one-shot HSE06 on r2SCAN+rVV10 orbitals and geometries predicts that a substrate-free Hf₀.₅Zr₀.₅O₂ film 5 cation layers thick, cut parallel to the (101) plane of the tetragonal P42/nmc crystal (cations ordered in alternating Hf and Zr planes, 5 H₂O added to each face of the 45 Å² surface cell, Miller indices for a 3.6 × 3.6 × 5.2 Å cell) (remark: not checked against measurements; some molecules are loosely bound and turn easily; sensitive to the arrangement of H; the k-mesh can miss a band edge) has an ionisation energy (face with the higher vacuum level) of 7.02 eV, an ionisation energy (face with the lower vacuum level) of 6.13 eV, an electron affinity (face with the higher vacuum level) of 1.53 eV, an electron affinity (face with the lower vacuum level) of 0.64 eV and a calculated band gap (counting any surface states) of 5.5 eV. r2SCAN+rVV10 predicts that a free-standing (001) film of 6 cation layers cut from polar orthorhombic (Pca21) ZrO2 (polar axis c, with 1 × (NH2⁻ added on the positive face and H⁺ added on the negative face) per 27 Å² cell) (remark: not checked against measurements; sensitive to the arrangement of H; the k-mesh can miss a band edge) has an ionisation energy (polarization's positive face) of 5.10 eV, an ionisation energy (polarization's negative face) of 6.44 eV, an electron affinity (polarization's positive face) of 1.65 eV, an electron affinity (polarization's negative face) of 2.99 eV and a calculated band gap (counting any surface states) of 3.5 eV. HSE06 on r2SCAN+rVV10 geometries gives a substrate-free HfO₂ film with a thickness of 6 cation layers, cut parallel to the (100) plane of the polar Pca21 crystal (polar axis [001], H₂O-covered surfaces (3 H₂O/25 Å² each)) (remark: this method missed its lab check; some molecules are loosely bound and turn easily; sensitive to the arrangement of H; the k-mesh can miss a band edge) an ionisation energy (from the bulk band edge, face with the higher vacuum level) of 7.20 eV and an ionisation energy (from the bulk band edge, face with the lower vacuum level) of 7.17 eV.